- monoclinic MoWTe4 (Pm), neutral missing W atom (v_W) (site 1 of 2), 24-site supercell: r2SCAN meta-GGA electronic density of states near the Fermi level (within about 0.4 eV) 0.442 states/eV per atom